Computed values

- monoclinic HfSnPt2Se8 [P2/m], -1.2% uniaxial strain parallel to [100]: HSE06+D3(BJ) calculated energy gap 0.55 eV
- orthorhombic Hf2AlN3 [Immm]: r²SCAN-L density of states N(E) averaged over approximately EF ± 0.2 eV 0.230 states/eV per atom
- trigonal VReS3Te [P3m1]: HSE06+D3(BJ) (remark: doubtful: a missing or small moment may come from starting with too little spin, or none; without LO-TO splitting) highest optical phonon frequency at Γ 468 cm⁻¹
- BaSr3S4 [P4/mmm], at 2 GPa: r²SCAN0 calculated minimum direct energy gap 4.137 eV
- Zr4AlGa [I422]: PBEsol formation energy per atom -0.42 eV/atom
- rhombohedral Pb3MgSe2Te2 [R3m], -1% equibiaxial strain in (10-10): r2SCAN calculated minimum direct energy gap 0.988 eV
- tetragonal Pd5InP [P4/mmm], lattice fixed to that of Ni5InP: r²SCAN+rVV10 density of states N(E) averaged over approximately EF ± 0.2 eV 0.101 states/eV per atom
- rhombohedral W3Fe [R-3m]: PBEsol K0 287 GPa